Calculated properties

When the trigonal BaVAsO₆(112̄0) surface in P312 (film thickness 5.0 Å) is calculated with DFT-PBEsol, the electron affinity is 4.85 eV.
When the trigonal CdZn₂S₂Te(112̄0) surface in P3m1 (film thickness 10.2 Å) is calculated with SG4, the electron affinity is 3.88 eV.
When the (100) surface of CuGe2P3 in Imm2 (7.6 Å film) is calculated with DFT-r2SCAN, the electron affinity is 5.11 eV.
When the (001) surface of B-Ta2O5 in C2/c (8.0 Å film) is calculated with MS2, the electron affinity is 5.28 eV. Experimentally, Ta2O5 (phase not stated) has an electron affinity of 3.2 eV.
When the monoclinic In₂GaAl₂As₅(1 0 0) surface in C2 (film thickness 9.2 Å) is calculated with DFT-PBEsol, the electron affinity is 3.97 eV.
When the (110) surface of Li2BrI in I-42d (6.4 Å film) is calculated with DFT-r2SCAN, the electron affinity is 1.59 eV.
We ran DFT-PBEsol on the trigonal Li₂PbF₆(112̄0) surface in P3̄1m (film thickness 7.6 Å) and found that its electron affinity is 7.32 eV.
When the orthorhombic Hg₂Zn₃Se₅(1 0 0) surface in Imm2 (film thickness 6.2 Å) is calculated with HISS, the electron affinity is 3.88 eV.
We ran AM05 on the trigonal KCaSbI₆(112̄0) surface in P312 (film thickness 7.8 Å) and found that its electron affinity is 3.81 eV.
When the rhombohedral MgHfO₃(101̄1) surface in R3̄ (film thickness 13.1 Å) is calculated with DFT-PBEsol, the electron affinity is 2.55 eV.
When a vanadium atom occupying a Ti lattice site in a sheet of TiS₂I₂ (substitution level 1/8) is calculated with HISS, the electron affinity is 4.54 eV.
When the orthorhombic Al₂PSb(1 1 0) surface in Pmc2₁ (film thickness 10.6 Å) is calculated with DFT-HSE06, the electron affinity is 3.67 eV.
We ran DFT (LDA) on the rhombohedral Sr₂AuN(112̄0) surface in R3̄m (film thickness 7.6 Å) and found that its electron affinity is 2.71 eV.
When the monoclinic SrIn₂I₄(1 0 0) surface in C2/m (film thickness 6.1 Å) is calculated with mBEEF, the electron affinity is 3.30 eV.
We ran DFT-r2SCAN on the (111) surface of UN2 in Fm-3m (15.1 Å film) and found that its electron affinity is 4.70 eV.
We ran DFT-PBEsol on the (11-20) surface of AgCl in R3m (4.2 Å film) and found that its electron affinity is 3.94 eV. As measured, AgCl (Fm-3m) has an electron affinity of 3 eV.
When the monoclinic Cd₃ZnSe₃Te(0 1 0) surface in Cm (film thickness 10.7 Å) is calculated with DFT-HSE06, the electron affinity is 3.87 eV.
When a sheet of Sn4GeS4Se6 in Cm (2 layers) is calculated with MS0, the electron affinity is 5.37 eV.
We ran DFT-PBEsol on the rhombohedral Ca₄MgTe₅(112̄0) surface in R3̄m (film thickness 4.4 Å) and found that its electron affinity is 2.62 eV.
When the cubic Fr₂KAlCl₆(1 1 0) surface in Fm3̄m (film thickness 7.5 Å) is calculated with DFT-HSE06, the electron affinity is 1.88 eV.
When a 2D form of rhombohedral InS in R3̄m (2 layers thick) is calculated with r2SCAN+D3(BJ)-ATM+SOC, the electron affinity is 4.58 eV.
We ran HSE06+D3 on a 2D form of orthorhombic ScSeCl in Pmmn (2 layers thick) and found that its electron affinity is 4.20 eV.
When the cubic IrSbTe(0 0 1) surface in P2₁3 (film thickness 9.6 Å) is calculated with TASK, the electron affinity is 4.30 eV.
We ran DFT-PBEsol on the (110) surface of zinc-blende InP in F-43m (18.7 Å film) and found that its electron affinity is 4.26 eV. Measurements on it find an electron affinity of 4.38 eV (single crystal, (110) face, photoelectric threshold minus gap).